We ran r2SCAN, from the optical spectrum on LiTlGe [F-43m] and found that its free-carrier plasma energy is 2.83 eV.